{"compound": "NaLiSc2Te4", "space_group": "#156", "method": "r2SCAN+rVV10", "net magnetization [μB/atom]": 0.0}